{"compound": "cubic LaCoO₃", "space_group": "Pm-3m", "method": "r²SCAN", "gravimetric O₂ uptake in the first step [%]": 2.2}
{"compound": "perovskite SrIrO3", "space_group": "Pnma", "method": "r²SCAN", "gravimetric O₂ uptake in the first step [%]": 1.2}